Computed values

At the DFT (LDA) level, the Sb_In defect in InPd3 in Pm-3m, #221 (1 of 8 replaced) (remark: doubtful: it includes the strain energy of another functional's geometry) shows a substitution energy of -0.1 eV. At the MACE-MPA-0 (machine-learned potential) level, the Cl_S defect (site 1 of 2) in Zn5HgS4Te2 in R3, #146 (1 of 8 replaced) shows a substitution energy of -0.2 eV. According to r2SCAN+SOC, the Zn_As defect (9-fold site) in Pd6CaAs4 in P-6m2, #187 (1 of 12 replaced) has a substitution energy of -0.7 eV. According to optPBE-vdW, the Ge_P defect in CuAgPS4 in I-4, #82 (1 of 5 replaced) (remark: doubtful: it includes the strain energy of another functional's geometry) has a substitution energy of 0.5 eV. According to WC, the Sr_La defect in Al4NiLa2Ge2 in I4/mmm, #139 (1 of 8 replaced) (remark: doubtful: it includes the strain energy of another functional's geometry) has a substitution energy of 0.5 eV. According to DFT (r2SCAN), Ta substituting for Ti in Ti in Fm-3m (1 in 27) has a substitution energy of 0.2 eV. At the DFT (r2SCAN) level, the Cl_O defect in Ba2FeNbO6 (BFN) in Fm-3m, #225 (1 of 24 replaced) (remark: not the ground state; doubtful: the run may have ended in a false, metastable or unconverged electronic or spin state) shows a substitution energy of 2.7 eV. According to DFT (r2SCAN), W substituting for Ti in ScTiNi4Al2 in P4/mmm (1 in 4) has a substitution energy of 1.6 eV.